Simulation summary

## Pd2InSb (space group P21/c), (001) facet, 9.2 Å film
r²SCAN results
workfunction: 4.44 eV

## Sc2Al3Ge2 (space group C2/m), (100) facet, 9.6 Å film
r²SCAN results
workfunction: 3.98 eV

## PtNiAgAl3 (space group P3m1), (11-20) facet, 7.2 Å film
r²SCAN results
workfunction: 4.48 eV

## PdNiCu2 (space group R-3m), (10-10) facet, 4.5 Å film
r²SCAN results
remark: doubtful
workfunction: 4.77 eV

## AlNbCN (space group P3m1), (11-20) surface, 8.1 Å film
HSE06 results
workfunction: 3.62 eV

## PtNi3Al6 (space group P3m1), (11-20) facet, 6.1 Å film
HSE06 results
workfunction: 4.73 eV

## TiIr2Ga (space group I4/mmm), (100) facet, 6.1 Å film
optPBE-vdW results
workfunction: 4.69 eV

## AuAsTe (space group P-1), (100) facet, 11.8 Å film
MS-PBEl results
workfunction: 4.69 eV

## Sc3SiN, (100) thin film, about 9 Å thick (on the ordered crystal's own axes), with Lu for the outermost Sc
optB88-vdW results
workfunction: 2.59 eV

## Au3CuIn (space group P21/c), (001) facet, 8.3 Å film
PBEsol results
workfunction: 4.57 eV

## Sc3CoIn2 (space group P4/mmm), (110) facet, 4.5 Å film
PBEsol results
workfunction: 3.64 eV

## YAu (space group Cmcm), (100) facet, 11.1 Å film
TM results
workfunction: 3.38 eV